compound  system  functional  remark  result
Al interstitial in a-Ni50Zr50  starting positions at the largest voids, after relaxation, mean over sites  RPBE on r2SCAN geometries  the same calculation in r2SCAN missed its lab check; a learned potential made the glass; single hops understate the barrier to diffusion  barrier of the easiest single hop 0.93 eV
scission by aqueous HF2⁻ of the Zr–N bond in a Zr(OH)3-NHZr(OH)3 cluster modeling the oxidized surface of zirconium nitride  pathway with the entering group first bound to the metal, at 1 M etchant with 3 more explicit waters  r2SCAN-D4/SMD//B3LYP-D4  this method missed its lab check; no saddle was found, so a constrained structure stands in for it; includes the metal's uptake of water; the metal may hold too few waters; forms with a further bridge, which can be much lower, were left out  Gibbs energy of the third transition state relative to the separated reactants (Zr-N breaks, 25 °C) -142.6 kJ/mol
polar orthorhombic (space group No. 29) HfO2 co-substituted with Gd (6.25% of cation sites) and Sc (6.25% of cation sites) plus compensating O-site vacancies (3.12% of O sites)  fully relaxed, one Hf28Gd2Sc2O62 SQS, uniform switching through the tetragonal P4_2/nmc structure  r2SCAN+rVV10  not checked against measurements  switching barrier 48.7 meV per formula unit; energy of the reversed state relative to the start, with the dopants left in place 22.2 meV per formula unit; spontaneous polarization (half the charge switched along c) 44.9 μC/cm²
zincblende gallium arsenide  Cu_i, charge state +1  r2SCAN meta-GGA  -  Bader charge of As (mean over 4 atoms 2.5 Å from the defect's centre) -0.72 e; Bader charge of Ga (mean over 6 atoms 2.9 Å from the defect's centre) 0.66 e; Bader charge of As (mean over 5 atoms 4.7 Å from the defect's centre) -0.66 e